Calculated properties

Task: estimate the HSE06 result for H interstitial close to the Ge(001)/Al₂O₃ interface (0.5 Å into the amorphous Al2O3 from interface 2, the lower (001) face of Ge against Al2O3, bonded to 1 O at charge +1, bonded to 1 O at charge -1) (remark: one site in one model; the H stays a proton, with its electrons on the stack's own atoms).
Answer: M_tot (spin) for charge state -1 0.00 Bohr magnetons, shortest bond length of the H atom, to O, charge state -1 0.972 Å and IAO charge on the hydrogen atom (q = -1) 0.39 e

Task: estimate the HSE06 result for a near-interfacial C_i defect in the SiO₂-on-4H-SiC(11-20) structure (0.7 Å into the amorphous SiO2 from interface 2, bonded to 1 C + 1 O at charge +2, bonded to 1 C + 1 O + 1 Si at charge -2) (remark: one site in one model).
Answer: M_tot (spin) for charge state 0 0.00 Bohr magnetons, shortest bond length of the C atom, to O, charge state 0 1.209 Å and IAO charge on the carbon atom (q = 0) 0.11 e

Q: What does HSE06 give for Sn_Zn near the a-Al₂O₃/a-InGaZn₄O₇ interface (site in the amorphous InGaZn₄O₇ film, 2.7 Å off interface 2, CN = 4 (O)) (remark: one site in one model)?
A: The M_tot (spin) for charge state +2 is 0.00 Bohr magnetons, the shortest bond length of the Sn atom, to O, charge state +2 is 1.963 Å and the IAO charge on the tin atom (q = +2) is 1.62 e.

Task: estimate the HSE06 result for a C dangling bond (backed by three Si) with B in place of the C near the interface of Al2O3 on 4H-SiC(0001) (1.1 Å into the 4H-SiC from interface 2, the C face, (000-1), of 4H-SiC against Al2O3) (remark: one site in one model).
Answer: M_tot (spin) for charge state +1 1 Bohr magnetons, shortest bond length of the B atom, to Si, charge state +1 1.919 Å, IAO charge on the boron atom (q = +1) -0.50 e and Hirshfeld spin moment of the C atom carrying the most spin, charge state +1 0.17 Bohr magnetons